compound & space group & case & functional & calculated E$_{gap}$ [eV] \\
\hline
HfRhGa & P-62m & - & DFT-PBE & 0.00 \\
Pb3Br4Cl2 & - & sheet & DFT-PBE & 2.81 \\